- interstitial H near the interface of Si3N4 on Si(111), 1.3 Å into the amorphous Si3N4 from interface 2, bonded to 1 N at charge +1, bonded to 1 N at charge -1: HSE (remark: one site in one model; its rebonding leaves an atom further out short of a bond; the H stays a proton, with its electrons on the stack's own atoms; this method missed its lab check) isotropic 29Si hyperfine parameter at the most spin-polarized atom in charge state 0 -989.9 MHz
- a shorted capacitor of wurtzite Al0.67Sc0.33N (0001) on Pt(111) and under Hf-ended HfN(111), 8 cation planes thick, ordered alloy with zigzag chains of the rarer cation, fcc Pt and rock-salt HfN strained to fit the film, abrupt single-domain model, polarized toward the top interface, planes counted from the interface that the polarization points away from: r2SCAN+rVV10 (remark: not checked against measurements) Bader charge averaged over the cations in cation plane 1 2.23 e, Bader charge averaged over the cations in cation plane 2 2.23 e, Bader charge averaged over the cations in cation plane 3 2.23 e, Bader charge averaged over the cations in cation plane 4 2.23 e, Bader charge averaged over the cations in cation plane 5 2.23 e, Bader charge averaged over the cations in cation plane 6 2.23 e
- a-HfO2-coated a-InGaZn4O7, In atom (bonded to 5 O at 2.09 to 2.33 Å; 3.8 Å from the defect's centre; 4.1 Å into the amorphous InGaZn4O7 from the interface) at a Zn vacancy with added H (charge +2; spin moment 1 μB; 2.5 Å into the amorphous InGaZn4O7 from the interface) in a stack: PBEsol ΔSCF on HSE06 geometries (remark: atoms' shifts narrowly missed their lab check; one small model of the interface; includes a wider rearrangement of the stack; atoms move off their sites; the passivant doesn't stay bonded at the defect) initial-state In 3d binding energy shift relative to the same atom in the defect-free structure -0.15 eV, ΔEB^final(In 3d), screening term only, vs. the same atom without the defect 0.00 eV
- one sulfur atom on free-standing single-layer hexagonal BN containing a single boron vacancy: r2SCAN+rVV10 (remark: only between two bound sites, not for getting free; leaving the opening costs more) zero-point vibrational correction to the crossing barrier from the adsorbed minimum -0.01 eV
- IrF6 adsorbed on Al/Ir-terminated IrAl(110) precovered with 6.8 CH3 per nm², 1.02 nm² cell: rev-vdW-DF2 (remark: this method missed its lab check on clean surfaces; an adsorbed state may be short-lived; the surface itself rearranges; it may split as it lands) adsorption energy difference from the bare surface (positive if weaker) 0.38 eV
- heavily doped InP (F-43m) with 3.12% substitution of P by Cl ([Cl] = 6.1×10²⁰ cm⁻³), periodic array of neutral dopants, at the undoped r2SCAN+rVV10 lattice, site symmetry m, no spin-orbit coupling: HSE06 on r2SCAN geometries (remark: not checked against measurements; the host is distorted throughout the cell) VBM shift upon doping, with host-core alignment -0.028 eV, band-unfolding weight of the VBM state 82 %, projection of the VBM state onto Cl 1.4 %, shift of the conduction band minimum on doping, referenced to the host atomic cores 0.106 eV, fraction of spectral weight preserved at the conduction band edge 78 %, Cl share of the CB edge 0.2 %
- atomic F on the Si/Ti-terminated C54-TiSi2(131) surface, axes a < b < c, 1.4 F atoms/nm², most stable site: rev-vdW-DF2 maximum atomic displacement d_max in the host 0.20 Å, host strain energy E_strain 0.16 eV
- β-Si3N4(10-10) terminated with 4.5 NH2/nm² and 4.5 NH/nm², etch step (*N)2SiF2 + HF(g) + NH3(g) → (*N)SiF3 + *NH + NH3(g) (HF breaking the Si-N back bond, with NH3 as the proton's relay; once the site has reacted with 1 HF), surface area of 1.32 nm² per cell: HSE06-D3(BJ)//r2SCAN+rVV10 (remark: not checked against measurements; a proton is already shared or passed in the adsorbed state) combined adsorption energy of the two reactant molecules before reaction (negative = exothermic) -1.53 eV
- GaAs(100) (2×2) with As-dimer termination, one H on each dimer, etch step *Ga + *AsH + HF(g) + NH3(g) → *Ga-F + *AsH-H + NH3(g) (HF splitting its H-F bond over Ga and AsH, with NH3 as the proton's relay), surface area of 1.28 nm² per cell: HSE06-D3(BJ)//r2SCAN+rVV10 (remark: not checked against measurements) combined adsorption energy of the two reactant molecules before reaction (negative = exothermic) -1.05 eV, ΔEr from isolated reactants to desorbed products 0.08 eV, ΔE_rxn (separated reactants → adsorbed products, before desorption) -0.19 eV, desorption energy (E_des) of the gas-phase product 0.27 eV
- one helium atom introduced into the amorphous W2N structure, in one cell, at the most stable site, with nearby atoms N 2.20, W 2.22, N 2.23, N 2.24, W 2.40, N 2.46, N 2.50, W 2.77 Å away: r²SCAN (remark: a learned potential made the glass) lowest of the three He vibrational frequencies with host atoms fixed 369 cm⁻¹, median of the three helium vibration frequencies in the frozen-host approximation 440 cm⁻¹, highest of the three normal-mode frequencies of helium in a rigid host 627 cm⁻¹
- reaction CoCp2* → Co(Cp)* + (Cp)* on Co/Si-terminated CoSi(100) precovered with 14.1 Si per nm², in-plane cell area 1.56 nm²: rev-vdW-DF2 (remark: this method missed its lab check on clean surfaces' barriers; the clean surface's value is doubtful; DFT didn't follow the whole path; it binds differently on the clean surface) coverage-induced shift of the transition-state energy from its clean-surface value, both relative to the gas phase 0.26 eV
- amorphous InGaZnO4 with 6.9 OH per nm², band of the bend of OH bonded to two Zn (mixed with the twist of SiH2 bonded to two O; torsion of OH bonded to Si; the higher in wavenumber of 2 such; one mode per cell) at the reacting site after the step O-SiH3* + H2O → O-SiH2(OH)* + H2 (earlier: SiH3(NiPr2) binds at O-H and loses NiPr2 as HNiPr2), 1.2 nm² cell: GGA-PBEsol (remark: such values missed their lab check in r2SCAN+rVV10; one small patch, and a learned potential made the glass; the product may have lower forms) harmonic wavenumber 811 cm⁻¹
- bixbyite indium(III) oxide (Ia-3, #206), Hf–Zn complex (Hf_In–Zn_In), charge +1, spin 1/2, on the In site with 6 O at a mean 2.19 Å and the In site with 6 O at a mean 2.19 Å, about C1 symmetry, nucleus: Hf with 6 O at 2.04 to 2.20 Å, part of the defect, 5.07 Å from the atom with the most spin: HSE (remark: a lower, rearranged state exists; the isotropic part lacks core polarization) A_iso(¹⁷⁷Hf) -0.34 MHz, axial part (A∥ − A_iso)/2 of the ¹⁷⁷Hf hyperfine tensor 0.05 MHz
- monoclinic hafnia, La–S complex (La_Hf–S_O), charge 0, spin 1/2, on the O site with 3 Hf at a mean 2.08 Å, about C1 symmetry, nucleus: La with 6 O at 2.24 to 2.45 Å and 1 S at 2.94 Å, part of the defect, 2.94 Å from the atom with the most spin: DD-PBE0 on HSE06 geometries (remark: this charge is never the stable one) spin-up minus spin-down electron count in the atom's Voronoi cell 0.025 electrons
- thermal ALD of ZrAl3 on Al-terminated D023-ZrAl3(110) from Zr(N(CH3)2)3Cp, then Al(C2H5)3, doses: 10 Pa for 2 s then 100 Pa for 10 s, with 5 s purges: a mean-field microkinetic model on rev-vdW-DF2 (worse than guessing on published processes) (remark: this model missed its lab check; the model has no sink for the precursor's carbon, so any that stays limits growth; no growth of ZrAl3, with solid ZrC favoured; that may be false, as this functional puts deposition too far uphill) net Al loading per cycle at T = 100 °C 0.00 atoms/nm², net Zr loading per cycle at T = 100 °C 0.00 atoms/nm²
- h-boron nitride, C–O complex (C_B–O_N), experimental lattice parameters, charge state 0, Cs symmetry: GGA-PBEsol ⟨d(O–B)⟩ over 2 B neighbors of the defect O 1.396 Å, ⟨d(C–N)⟩ over 2 N neighbors of the defect C 1.404 Å